r2SCAN gives N-on-O substitutional defect near the amorphous SiO2/amorphous InGaZnO4 heterointerface (distance from interface 1 into the amorphous InGaZnO4: 3.0 Å) (remark: one site in one model; the glass itself may hold the carrier; includes a wider rearrangement of the stack; an unsure charge correction; the same calculation in HSE06 missed its lab check) a Fermi level above the amorphous InGaZnO4 VBM at which charge states +5 and -1 have equal formation energy of 1.39 eV.